When Sc4In2YGaN8 (Immm) is calculated with PBE, the V/N is 12.2 Å³/atom. When GeSi$_2$ (P3m1) is calculated with r2SCAN+rVV10, the V/N is 20.8 Å³/atom. When neutral Cu in an interstitial position in carborundum (SiC) (P6$_3$mc) ((0001) biaxial strain ε = +3.6%, 32-atom cell, Si-rich limit) is calculated with PBE, the formation energy E$_f$ is 5.26 eV. We ran PBE on the (010) surface of baddeleyite (zirconium(IV) oxide) (10.5 Å thick film) and found that its electron affinity χ is 1.66 eV. Experiment gives ZrO2 (phase not stated) an electron affinity of 2.4 eV. We ran LDA on a (001)-oriented B20 nickel monosilicide surface (13.4 Å thick film) (remark: doubtful: it includes the strain energy of another functional's geometry) and found that its E$_{surf}$ is 1.15 J/m^2. We ran r2SCAN+D4 on a neutral Se monovacancy (next to 1 Bi and 5 Sb) in a sheet of BiSb$_3$Se$_3$Te$_3$ (cell size N$_{atoms}$ = 20) (remark: doubtful) and found that its IP is 4.38 eV. We ran r2SCAN on a (001)-oriented cubic cobalt diselenide surface (Pa$\bar{3}$) (8.8 Å thick film) (remark: doubtful: it includes the strain energy of another functional's geometry) and found that its E$_{surf}$ is 0.45 J/m^2. We ran PET-OMat-S (machine-learned potential) on the (010) surface of SnGeN2 (Ima2) (3.9 Å film) and found that its E$_{surf}$ is 0.94 J/m^2. We ran rSCAN on an atomically thin sheet of ordered Sn$_{0.5}$Ge$_{0.5}$Se (remark: doubtful) and found that its IP is 4.68 eV. We ran PBE on quaternary Heusler MnCoNiSn (F-43m) and found that its unit cell dimension a is 6.040 Å. We ran LDA on a neutral Y monovacancy in YCI (C2/m) (cell size N$_{atoms}$ = 24) and found that its DOS within ~0.4 eV of E$_F$ is 0.223 states/eV per atom. When ordered Sn$_{0.5}$Si$_{0.5}$C (P$\bar{4}$m2) is calculated with SCAN, the V/N is 12.9 Å³/atom. We ran rVV10 on NbMoTe$_4$ (P$\bar{6}$m2) and found that its DOS within ~0.4 eV of E$_F$ is 0.469 states/eV per atom. We ran PBE on a neutral Te monovacancy (site 1 of 4) in indium sesquitelluride (In$_2$Te$_3$) (Immm) (cell size N$_{atoms}$ = 30) and found that its mean outward NN displacement Δr around the defect is -0.091 Å and its largest host-atom relaxation distance is 0.304 Å. We ran PBEsol on a (010)-oriented marcasite-type chromium diantimonide surface (6.8 Å thick film) and found that its E$_{surf}$ is 0.99 J/m^2. We ran PBEsol on Sn6SiGe3 (Pm) and found that its ΔE$_{mix}$ vs. Cm Sn$_3$Ge$_2$ and Cm Sn$_3$Si$_2$ is 2.113 meV/atom.